Computed values

1. bixbyite In2O3 in Ia-3, #206, Mn atom occupying an In lattice site, charge +1, spin 3/2, on the In site with 6 O at a mean 2.18 Å, about S6 symmetry, nucleus: O with 1 Mn at 1.96 Å and 3 In at 2.21 to 2.28 Å, 1.96 Å from the atom with the most spin, mean of 6 alike: hybrid DFT (HSE06) isotropic ¹⁷O hyperfine constant A_iso 0.20 MHz, oxygen-17 anisotropic hyperfine constant b, defined by A∥ = a + 2b 3.62 MHz, electric quadrupole interaction constant eQV_zz/h of O-17 -4.06 MHz, EFG asymmetry (Vxx − Vyy)/Vzz 0.38, ∫(ρ↑ − ρ↓) dV over the atom's Voronoi cell -0.032 electrons, integrated s spin density inside the atomic PAW sphere -0.001 electrons
2. amorphous InGaZnO4 of low density (5.53 g/cm³), O atom (bonded to 1 Ga and 3 Zn; 2.94 Å from the defect) at interstitial H (charge -1; as a hydroxyl; nearest metals Ga at 2.4 Å, Zn at 2.5 Å, Zn at 2.5 Å, Zn at 2.9 Å and Ga at 3.1 Å): DFT (r2SCAN) (remark: such values missed their lab check; a learned potential made the glass; it may ionize in a larger cell; metals trap two of the electrons, and in HSE06 such forms are almost never as stable as charge +1; includes a lasting rearrangement of the glass; the sign means little, as η is near 1) ¹⁷O C_Q 2.99 MHz, electric-field-gradient (EFG) asymmetry η 0.99
3. wurtzite GaN with Sc on 50% of the cation sites, (0001) film at +3% biaxial strain, one quasi-random Ga24Sc24N48 cell: DFT (PBEsol) (remark: not checked against measurements) ε⊥^S (static, E ⊥ c) 12.63, εzz (static, z ∥ c) at constant strain 24.58
4. a-In–Ga–Zn–O with cation ratio In:Ga:Zn = 4:2:3, O atom (bonded to 3 In; 3.73 Å from the defect) at interstitial H (charge +1; as a hydroxyl; nearest metals Ga at 2.4 Å, Zn at 2.5 Å, In at 2.5 Å, Zn at 2.7 Å and In at 2.7 Å): HSE06 on r2SCAN geometries (remark: such values missed their lab check; a learned potential made the glass) ¹⁷O C_Q 6.06 MHz
5. gaseous GeH2(OMe)⁺, singlet, cation of: dihydrido(methoxo)germanium: ωB97X-D3(BJ) Hirshfeld charge q(Ge) 0.84 e, Hirshfeld charge per terminal H on the central Ge atom 0.04 e, Hirshfeld charge of the OMe group 0.06 e
6. slab model of the tetragonal Hf0.5Zr0.5O2 (112) surface (P42/nmc, free-standing, 16 cation layers), clean slab, Hf and Zr on alternating planes, indexed to a 3.6 × 3.6 × 5.2 Å bulk cell: r2SCAN+rVV10 (remark: not checked against measurements; it may have no barrier to the lower form; only metastable) interlayer spacing between cation layers 7 and 8 (numbered from the surface, averaged over both faces) 1.812 Å, interlayer spacing between cation layers 8 and 9 (numbered from the surface, averaged over both faces) 1.809 Å
7. gas-phase reaction Hf(CH3)2Cp2 → Hf(CH3)Cp2 + CH3: PBE0-D3(BJ) (remark: not checked against measurements) enthalpy of reaction at 298 K 273.9 kJ mol⁻¹, reaction entropy at 298 K and 1 bar 172 J/(mol K)
8. uncharged aqueous species [WO2(C2H5O2)(OH)(H2O)], octahedral, singlet, ligand bound by 1 alcohol O and 1 alcohol OH, protonated at coordinated alcohol O; ligand, in any protonation state: ethylene glycol: B3LYP-D4/C-PCM with 12 explicit outer waters number of hydrogen bonds accepted from outer-sphere water molecules 4
9. α-quartz GeO2 in P3121, Ta on Ge's site: r2SCAN with HSE06 band edges (remark: spin-orbit coupling matters here, and is left out; less sure for a partly filled d or f shell; the host's gap may be too narrow; this method missed its lab check) charge-state transition level (+1/-1) referenced to the VBM 4.74 eV, charge-state transition level (+1/-1) under the CBM 0.74 eV
10. gaseous HfBr(NMe2)3⁻, doublet, anion of: bromotris(dimethylamido)hafnium: ωB97X-D3(BJ) (remark: the ion is at best metastable) minimum Hirshfeld spin population on a single dimethylamido ligand 0.05, highest sum of Hirshfeld atomic spin populations over one dimethylamido ligand 0.07
11. bare W(110), inhibitor layer of phenol (bound by phenol → C6H5O* + ½ H2), 1.48 nm² cell: optB88-vdW//r2SCAN+rVV10 (remark: r2SCAN+rVV10 missed its lab check on layers' densities and losses) saturation coverage, until sites run out or further molecules gain over 2.0 eV less than the first 3.4 molecules per nm²
12. entrance-channel complex of the gas-phase SiH3N(CH3)2 + Al(CH3)2Cl → SiH2ClN(CH3)2 + AlH(CH3)2 exchange reaction, in the singlet electronic state: ωB97X-D3(BJ) length of the Si–H bond that is cleaved in the reaction 1.47 Å, Mayer bond order of the Si–H bond broken in the reaction 0.96, length of the Al–Cl bond that is cleaved in the reaction 2.17 Å, Mayer bond order of the Al–Cl bond broken in the reaction 0.97, r(Si–Cl) for the bond made in the reaction 3.25 Å, Mayer bond index of the Si-Cl bond that the reaction creates 0.07
13. the reaction N2H4* + F* → NH2NH* + HF* on Mo(110): rev-vdW-DF2 d(N–H) at the transition state for the bond being cleaved 1.47 Å, dTS(H-F), forming bond 1.08 Å, ν_imag of the transition state (magnitude, slab frozen) 260 1/cm, Bader charge on the adsorbate in the transition state (net) -0.65 e, E_ZPE(TS) − E_ZPE(IS) -0.11 eV
14. lutetium-doped wurtzite AlN (33.3% of cation sites), (0001) film, -1% epitaxial strain, one Al32Lu16N48 SQS supercell, single-domain state: r2SCAN+rVV10 (remark: this method missed its lab check) d33,f (clamped film, out-of-plane) 7.56 pm/V
15. alpha-Al2O3 in R-3c, Cu on Al's site, charge 0, spin 1, about C3 symmetry, nucleus: Cu with 6 O at 1.93 to 2.00 Å, part of the defect and with the most spin: PBEsol on HSE06 geometries (remark: transition-metal guests' couplings missed their lab check; the orbital term is left out, and may be large) dipolar ⁶³Cu hyperfine coupling A_dip (A∥ = A_iso + 2A_dip) -3.83 MHz
16. gas-phase dissociative electron attachment e⁻ + Zr(MeCp)(OMe) → Zr(MeCp) + OCH3⁻: PBE0-D3(BJ)//ωB97X-D3(BJ) (remark: not checked against measurements; a ground state's spin is unsure) thermodynamic threshold energy at 0 K 3.57 eV
17. reaction CH2NH2* → CHNH2* + H* on Si-terminated ZrSi2(021) (axes c < a < b): RPBE//rev-vdW-DF2 (remark: not checked against measurements) ΔE_rxn (species adsorbed separately) 0.38 eV
18. surface reaction CH3N(CH2)CH3* + O* ⟶ CH3N(CH)CH3* + OH* on the Ru(0001) slab: rev-vdW-DF2 d(C–H) at the transition state for the bond being cleaved 1.61 Å, dTS(H-O), forming bond 1.31 Å, ν_imag of the transition state (magnitude, slab frozen) 1563 1/cm, Bader charge on the adsorbate in the transition state (net) -0.93 e, E_ZPE(TS) − E_ZPE(IS) -0.15 eV
19. CH2CCHC(ads) → CH2CCC(ads) + H(ads) on CoSi(100) with mixed Co/Si termination: harmonic transition-state theory on RPBE//rev-vdW-DF2 log10 of the rate constant of the forward reaction in s⁻¹ at 200 °C 0.0, log10 of the rate constant of the forward reaction in s⁻¹ at 300 °C 2.3, log10 of the rate constant of the forward reaction in s⁻¹ at 400 °C 3.9, log10(k_rev/s⁻¹) at 300 °C, per site at unit coverages 8.1
20. hydroxylated m-HfO2(-111) with 2.3 terminal and 2.3 bridging OH groups per nm², band of the rock of CH3 bonded to Si (mixed with the antisymmetric Si-C stretch of CH3 bonded to Si; the 3rd highest in wavenumber of 3 such; 3 modes per cell) at the reacting site after the step O-H* + SiMe3Cl → O-SiMe3* + HCl, cell area 1.3 nm²: DFT (PBEsol) (remark: not checked against measurements; the product may have lower forms; rough, from few k-points) IR band intensity per simulation cell (sum over both field directions parallel to the surface) 4.6 km/mol
21. the reaction CoHCl* → CoCl* + H* on Al/Co-terminated CoAl(110): harmonic transition-state theory on r2SCAN+rVV10//rev-vdW-DF2 (remark: the same calculation in rev-vdW-DF2 missed its lab check on barriers; the energy of spin polarization is rev-vdW-DF2's; the program warned about an electronic state; may be too high, as its change with spin is borrowed; the slab's lower magnetic state isn't used) log10 of the rate constant of the forward reaction in s⁻¹ at 200 °C 12.9, log10 of the rate constant of the forward reaction in s⁻¹ at 300 °C 13.0, log10 of the rate constant of the forward reaction in s⁻¹ at 400 °C 13.0, log10(k_rev/s⁻¹) at 300 °C, per site at unit coverages 9.7
22. beta-Si3N4 in P63/m, Hf on Si's site, charge -1, spin 1/2, about Cs symmetry, nucleus: Si with 4 N at 1.68 to 1.78 Å, 2.9 Å from the atom with the most spin, mean of 2 alike: hybrid DFT (HSE06) (remark: the isotropic part lacks core polarization) isotropic HFCC of ²⁹Si 1.44 MHz, axial component b of the ²⁹Si hyperfine tensor (A∥ = a + 2b) -6.45 MHz
23. rutile SnO2 in P42/mnm, Mo on Sn's site, charge +2, no free-carrier scattering, averaged over directions: HSE06 (partly with r2SCAN force constants) + T-matrix and Boltzmann transport (remark: the same calculation in r2SCAN missed its lab check on dopants that give free carriers; the defect's scattering is probably a little low; the change in the bonds probably reaches beyond the atoms calculated) lattice heat conductivity for 1 × 10¹⁷ defects per cubic centimetre at room temperature 47.7 W m-1 K-1, κph (T = 300 K, n_def = 1 × 10¹⁸ cm⁻³) 47.4 W m-1 K-1, κL at room temperature with 1 × 10¹⁹ defects/cm³ 45.0 W m-1 K-1, lattice thermal conductivity (LTC) with 1 × 10^20 defects/cm^3 at room temperature 33.1 W m-1 K-1, κ_lat(300 K) at a defect concentration of 1×10²¹ cm⁻³ 14.7 W m-1 K-1
24. amorphous In-Ga oxide (In:Ga = 1:2), O atom (bonded to 2 In and 1 Ga; 2.38 Å from the defect) at interstitial H (charge -1; as H on metal; nearest metals In at 1.8 Å, In at 2.0 Å, Ga at 2.8 Å, In at 3.0 Å and In at 3.6 Å): DFT (r2SCAN) (remark: such values missed their lab check; a learned potential made the glass; usually not the lowest form at this charge; includes a lasting rearrangement of the glass) ¹⁷O C_Q 6.65 MHz, electric-field-gradient (EFG) asymmetry η 0.20
25. SiIN(CH3)2(a) → N(CH3)2(a) + SiI(a) on the Si-terminated (111) surface of TiSi2 with the C54 structure: harmonic transition-state theory on r2SCAN+rVV10//rev-vdW-DF2 (remark: the same calculation in rev-vdW-DF2 missed its lab check on barriers; a lower minimum than the products' lies just after the saddle) log10(k_rev/s⁻¹) at 300 °C, per site at unit coverages 8.8
26. appearance of O⁺ from gaseous MnO(OH) under electron impact (co-products: Mn(OH) + 2 e⁻): B2GP-PLYP-D3(BJ)//ωB97X-D3(BJ) (remark: not checked against measurements) thermodynamic threshold energy at 0 K 17.53 eV
27. electron-attachment-induced fragmentation of vapor-phase HfClBr into HfBr⁻ and neutral Cl: r2SCAN-D4//ωB97X-D3(BJ) (remark: not checked against measurements) thermodynamic threshold energy at 0 K 4.65 eV
28. HNMe2 adsorbed on amorphous SiO2 with 4.1 Si-CH3 per nm², molecularly adsorbed at 0.69 per nm²: ωB97M-V//r2SCAN+rVV10 (remark: not checked against measurements; one small patch, and a learned potential made the glass) adsorption energy, defined as E(adsorbate/surface) − E(surface) − E(free adsorbate) -0.55 eV
29. ZrSi in Cmcm, #63, off-stoichiometric, +0.2 at.% Zr: r2SCAN + dilute-defect thermodynamics (remark: this method missed its lab check on diffusion in compounds) Ea,eff for V_Si-mediated diffusion along [001] at 300 °C (formation + migration) 1.15 eV, Q_eff ∥ c (300 °C, Zr antisite-vacancy pair, formation + migration) 2.59 eV, effective activation energy for divacancy-mediated diffusion along the c axis at 300 °C (formation + migration) 5.95 eV, c-axis effective activation energy for diffusion mediated by Si interstitials at 300 °C, E_f + Em 8.51 eV
30. gas-phase dissociative ionization e⁻ + SnH3(vinyl) → SnH2(vinyl)⁺ + H + 2 e⁻: PBE0-D3(BJ)//ωB97X-D3(BJ) (remark: not checked against measurements) thermodynamic threshold energy at 0 K 10.06 eV
31. hexagonal La2O3 in P-3m1, #164, Mo atom occupying a La lattice site: r2SCAN with HSE06 band edges (remark: less sure for a partly filled d or f shell; r2SCAN misplaces the host's 4f levels; the host's gap may be too narrow) charge-state transition level (-1/-2) referenced to the VBM 4.19 eV, charge-state transition level (-1/-2) under the CBM 1.09 eV
32. reaction Ir(cyclo[CH2CHCHCHCHCH])(EtCp)* → Ir(EtCp)* + cyclo[CH2CHCHCHCHCH]* on Ir(211): harmonic transition-state theory on rev-vdW-DF2 (remark: this method missed its lab check on barriers; close to its periodic image, so may depend on the cell's size; an earlier saddle may be higher) log10 of the rate constant of the forward reaction in s⁻¹ at 200 °C 11.7, log10 of the rate constant of the forward reaction in s⁻¹ at 300 °C 11.9, log10 of the rate constant of the forward reaction in s⁻¹ at 400 °C 12.0, log10(k_rev/s⁻¹) at 300 °C, per site at unit coverages 5.5